Calculated properties

At the r2SCAN+rVV10 level, the reaction Si2H6(g) + H* → SiH3* + SiH4(g) (exchange with a surface group; the molecule's Si atom gives one of its own H atoms to the leaving group, and takes the surface's) at a surface Si atom on Si(111) surface covered with adsorbed hydrogen (cell cross-section 1.15 nm² parallel to the surface) shows a length of the newly formed Si-Si bond in the product of 2.34 Å and a bond distance of the new Si-H bond in the product state of 1.49 Å.

At the r2SCAN+rVV10 level, the reaction SiHCl3(g) → SiHCl2* + Cl* (dissociative adsorption) at the two atoms of one dimer (bare Si and bare Si) on otherwise H-covered Si(001)-2×1, with one Ga atom just under the site (2.36 nm² cell) shows a length of the newly formed Si-Si bond in the product of 2.33 Å and a bond distance of the new Cl-Si bond in the product state of 2.08 Å.

According to r2SCAN+rVV10, the reaction SiCl2(g) → SiCl2* (addition to dangling bonds; one Si atom bonds to the bare site) at a bare Si atom on otherwise H-terminated 4H-SiC(0001) (H* on an Si next to the site, 0.98 nm² cell) has a length of the newly formed Si-Si bond in the product of 2.45 Å.

At the r2SCAN+rVV10 level, the reaction Si2H6(g) → SiH3* + SiH3* (dissociative adsorption) at the two atoms of one dimer (bare Si and bare Si) on Si(001)-2×1 with H background coverage around the reaction site and one Sn surface atom at the nearest like site not bonded to that site (cell cross-section 2.36 nm² parallel to the surface) shows a d(Si–Si) in the product, shorter of two new bonds of 2.34 Å and a product Si-Si bond distance (longer of the two bonds formed) of 2.34 Å.

At the r2SCAN+rVV10 level, the reaction SiH3CH3(g) → SiH2CH3* + H* (dissociative adsorption) at the two atoms of one dimer (bare Si and bare Si) on clean Si(001)-(2×1) surface with a nearby P atom in the nearest equivalent top site without a bond to the reaction site (cell cross-section 2.36 nm² parallel to the surface) shows a length of the newly formed Si-Si bond in the product of 2.34 Å and a bond distance of the new H-Si bond in the product state of 1.49 Å.

According to r2SCAN+rVV10, the reaction Si-H* + SiH2Cl2 → Si-SiH2Cl* + HCl (ligand exchange on a hydrogen-ended surface) on H:Si0.5Ge0.5(100)-2×1 (two H per dimer, one on each atom) (cell cross-section 1.22 nm² parallel to the surface) (remark: one random arrangement of the alloy) has a length of the newly formed Si-Si bond in the product of 2.33 Å.

At the r2SCAN+rVV10 level, the reaction SiHCl3(g) → SiHCl2* + Cl* (dissociative adsorption) at the two atoms of one dimer (bare Si and bare Si) on Si(001)-2×1 with H background coverage around the reaction site and one Sb surface atom at the nearest like site not bonded to that site (hydrogen-free antimony atom, 2.36 nm² lateral cell) shows a length of the newly formed Si-Si bond in the product of 2.34 Å and a bond distance of the new Cl-Si bond in the product state of 2.08 Å.